DFT results

MS2 predicts that Al3 Co1 Ru2 [P4/mmm, no. 123] has a density of states within about 0.2 eV of the Fermi energy of 0.602 states/eV per atom. AM05 predicts that Mg1 Pt1 Rh1 Sc1 [F-43m, no. 216] (remark: doubtful: the average over energy may be far from the value at the Fermi level itself, and can even change the other way) has a density of states within about 0.2 eV of the Fermi energy of 0.489 states/eV per atom. r²SCAN predicts that Fe1 Ga1 Si1 [F-43m, no. 216] (remark: doubtful: a missing or small moment may come from starting with too little spin, or none) has a density of states within about 0.2 eV of the Fermi energy of 0.777 states/eV per atom and an avg. Fermi velocity v_F of 4.450 10⁵ m/s. SCAN+rVV10 gives C54 titanium disilicide [Fddd, no. 70] a density of states within about 0.2 eV of the Fermi energy of 0.346 states/eV per atom. r2SCAN-L predicts that L12 TiPd3 [Pm-3m] (+2% biaxial strain in the (001) plane) has a density of states within about 0.2 eV of the Fermi energy of 0.644 states/eV per atom, an avg. Fermi velocity v_F of 1.980 10⁵ m/s, a strain energy E_s of 8.359 meV/atom and a mean in-plane stress σ_∥ (positive = tensile) of 4.319 GPa. N12 predicts that Ba2AgPO6 [I4/m] has a density of states within about 0.2 eV of the Fermi energy of 1.125 states/eV per atom. LDA predicts that Co1 Nb1 Ti4 [P4/mmm, no. 123] (strained +6.75% in shear between [001] and [100]) has a density of states within about 0.2 eV of the Fermi energy of 1.257 states/eV per atom and a maximum local spin moment of 0.000 Bohr magnetons. r2SCAN-L predicts that Ti1 V1 Zn4 [F-43m, no. 216] (remark: not the ground state) has a density of states within about 0.2 eV of the Fermi energy of 0.705 states/eV per atom and an electron spin polarization in an energy window around E_F of -61.91 %. GGA-PBEsol predicts that Nb2 W5 [R-3m, no. 166] (-0.5% (0001) biaxial strain) has a density of states within about 0.2 eV of the Fermi energy of 0.402 states/eV per atom, a strain energy E_s of 1.080 meV/atom and a mean in-plane stress σ_∥ (positive = tensile) of -2.088 GPa. M06-SX gives BaSi2 (barium disilicide) [P6/mmm, no. 191] (-1% (11-20) biaxial strain) a density of states within about 0.2 eV of the Fermi energy of 0.438 states/eV per atom, an avg. Fermi velocity v_F of 8.544 10⁵ m/s, a strain energy E_s of 1.293 meV/atom and a mean in-plane stress σ_∥ (positive = tensile) of -0.862 GPa. PBEsol+U gives Rb2TaMnF6 [Fm-3m] a density of states within about 0.2 eV of the Fermi energy of 0.544 states/eV per atom, an electron spin polarization in an energy window around E_F of -94.98 % and a maximum local spin moment of 4.598 Bohr magnetons. HSE predicts that B11 TiAu [P4/nmm] (+0.8% uniaxial strain along [001]) has a density of states within about 0.2 eV of the Fermi energy of 0.396 states/eV per atom, an avg. Fermi velocity v_F of 5.633 10⁵ m/s, a strain energy E_s of 0.430 meV/atom and a longitudinal stress in uniaxial tension (+) or compression (−) of 0.933 GPa. GGA-PBEsol predicts that MgMoAu2 [P4/mmm] (remark: doubtful) has a density of states within about 0.2 eV of the Fermi energy of 0.504 states/eV per atom. r²SCAN gives In1 Mg2 Zr1 [P4/mmm, no. 123] a density of states within about 0.2 eV of the Fermi energy of 0.517 states/eV per atom. HISS predicts that Al2 Mo1 [Pmmn, no. 59] (using the TiAl2 cell parameters) has a density of states within about 0.2 eV of the Fermi energy of 0.444 states/eV per atom. vdW-DF-cx predicts that Co2 La1 N2 Sr1 [P-4m2, no. 115] has a density of states within about 0.2 eV of the Fermi energy of 0.572 states/eV per atom. LAK gives In2Ga2N3As [Pmm2] (on the lattice of In2Al2N3As) a density of states within about 0.2 eV of the Fermi energy of 0.085 states/eV per atom. GGA-PBEsol gives Ti4MoWC4 [Pm] a density of states within about 0.2 eV of the Fermi energy of 0.384 states/eV per atom. r²SCAN gives Au2 In1 Pd1 [P4/mmm, no. 123] a density of states within about 0.2 eV of the Fermi energy of 0.410 states/eV per atom, an avg. Fermi velocity v_F of 7.495 10⁵ m/s, an orientationally averaged unscreened plasma frequency of 6.755 eV, an in-plane Drude plasma frequency of 7.061 eV, a bare c-axis plasma frequency ω_p,c of 6.095 eV and a ρ × λ (directional average) of 9.611 10⁻¹⁶ Ω m². r²SCAN predicts that C2 Cr2 N1 Nb1 [Amm2, no. 38] has a density of states within about 0.2 eV of the Fermi energy of 0.277 states/eV per atom, a modulus of rigidity (Hill average) of 219.7 GPa, a VRH Young's modulus of 540.3 GPa, a Voigt-Reuss-Hill Poisson ratio ν_VRH of 0.230, a v_L (polycrystal) of 9.401 km/s and a S-wave velocity of the polycrystalline material of 5.569 km/s. GGA-PBEsol predicts that Ga1 Y1 [Cmcm, no. 63] has a density of states within about 0.2 eV of the Fermi energy of 0.867 states/eV per atom. HISS gives V4CuGa [Cmmm] a density of states within about 0.2 eV of the Fermi energy of 0.673 states/eV per atom. LDA predicts that Au1 Ti2 [I4/mmm, no. 139] has a density of states within about 0.2 eV of the Fermi energy of 0.494 states/eV per atom, an avg. Fermi velocity v_F of 3.888 10⁵ m/s, a modulus of rigidity (Hill average) of 53.50 GPa, a VRH Young's modulus of 144.7 GPa, an elastic tensor component C11 of 238.0 GPa and an elastic tensor component C12 of 93.32 GPa. r2SCAN+SOC gives Fe1 Ni4 [Immm, no. 71] a density of states within about 0.2 eV of the Fermi energy of 0.946 states/eV per atom, a maximum local spin moment of 3.008 Bohr magnetons and a magnitude of the largest atomic orbital magnetic moment of 0.053 Bohr magnetons. PBEsol+SOC predicts that CoNiTe2O2 [P4mm] (+2.4% biaxial strain in the (001) plane, other dimensions held) has a density of states within about 0.2 eV of the Fermi energy of 0.713 states/eV per atom, a maximum local spin moment of 0.506 Bohr magnetons and a magnitude of the largest atomic orbital magnetic moment of 0.080 Bohr magnetons. M06-SX gives ordered Sn0.5Ge1.5C [P3m1, no. 156] a density of states within about 0.2 eV of the Fermi energy of 0.096 states/eV per atom. r²SCAN gives Br6 Ni1 Sr1 [R-3m, no. 166] (using the RaNiBr6 cell parameters) a density of states within about 0.2 eV of the Fermi energy of 0.331 states/eV per atom. vdW-DF-C09 predicts that Hg1 Pb1 S2 [Amm2, no. 38] has a density of states within about 0.2 eV of the Fermi energy of 0.395 states/eV per atom, an avg. Fermi velocity v_F of 3.521 10⁵ m/s, a modulus of rigidity (Hill average) of 12.36 GPa, a VRH Young's modulus of 34.65 GPa and a Voigt-Reuss-Hill Poisson ratio ν_VRH of 0.402. LDA gives MgZr3 [I4/mmm] a density of states within about 0.2 eV of the Fermi energy of 0.748 states/eV per atom and an avg. Fermi velocity v_F of 2.822 10⁵ m/s. HSE gives Cu1 Ta1 [Pnma, no. 62] (using the TaIr cell parameters) a density of states within about 0.2 eV of the Fermi energy of 0.512 states/eV per atom. r²SCAN predicts that InNiSn [P4/nmm] has a density of states within about 0.2 eV of the Fermi energy of 0.345 states/eV per atom, an orientationally averaged unscreened plasma frequency of 5.441 eV, an in-plane Drude plasma frequency of 5.921 eV, a bare c-axis plasma frequency ω_p,c of 4.323 eV, a ρ × λ (directional average) of 14.06 10⁻¹⁶ Ω m² and a ρλ perpendicular to the c-axis of 12.14 10⁻¹⁶ Ω m². GGA-PBEsol predicts that Ba1 Ir2 Pd1 [R3m, no. 160] has a density of states within about 0.2 eV of the Fermi energy of 1.057 states/eV per atom, an avg. Fermi velocity v_F of 2.377 10⁵ m/s, a modulus of rigidity (Hill average) of 36.75 GPa, a VRH Young's modulus of 97.30 GPa, an elastic tensor component C11 of 229.2 GPa and an elastic tensor component C12 of 78.34 GPa.